HSE06 hybrid DFT run on TiHfKN₃ in Cmcm, #63 finished: enthalpy of formation = -1.4 eV/atom
r2SCAN meta-GGA run on Ga₃Ni₃Si₄ in Im-3m, #229 finished: V/N = 13 Å3/atom
isotropic Eliashberg theory in PBEsol run on titanium mononitride in P6₃/mmc, #194 finished: Tc (isotropic Migdal–Eliashberg) = 4.1 K [measured: TiN (fcc, Fm-3m): superconducting temperature = 4.8 K]
r2SCAN meta-GGA run on SnTa₃H₂ in Ama2, #40 finished: V/N = 13 Å3/atom
r²SCAN+rVV10 run on OsSnSe in Pmn2₁, #31 finished: V/N = 20 Å3/atom
r²SCAN with spin-orbit coupling run on TlGeI2Cl in Cc finished: r²SCAN conduction-band-edge Rashba constant = 0.20 eV Å, uniaxial spin fraction at the CB edge (r2SCAN) = 86 %, overall single-axis fraction of the CBM spin texture (r2SCAN) = 81 %, valley splitting at the valence band maximum (r2SCAN) = 0.000 meV
r2SCAN meta-GGA run on Ru₂Ca in Fd-3m, #227 finished: enthalpy of formation = 0.1 eV/atom
r²SCAN+rVV10 run on rubidium hydrogen selenide in R3m, #160 finished: enthalpy of formation = -0.8 eV/atom